{"compound": "NbVN2", "space_group": "P-6", "method": "GGA-PBEsol", "remark": "without LO-TO splitting", "top zone-centre optical mode [cm-1]": 664}
{"compound": "ordered HgSe0.75Te0.25", "space_group": "R-3m", "method": "PET-MAD-S 1.6 (machine-learned potential)", "average volume per atom [Å³/atom]": 25.0}